Si2 Ta1 (P6_222), vacancy-mediated migration of Nb, on Ta's site, paired with a vacancy of Ta / RPBE on r²SCAN geometries (remark: not checked against measurements) / solute–vacancy binding enthalpy at 0 K (positive when the pair is bound): -0.01 eV
N1 V2 (P-31m), vacancy-mediated migration of Ti, on V's site, paired with a vacancy of V / PBEsol on r²SCAN geometries (remark: not checked against measurements) / solute–vacancy binding enthalpy at 0 K (positive when the pair is bound): 0.01 eV
ScAl (Pm-3m), V migration by the vacancy mechanism, on Sc's site, paired with a vacancy of Sc / r²SCAN (remark: not checked against measurements) / solute–vacancy binding enthalpy at 0 K (positive when the pair is bound): 0.16 eV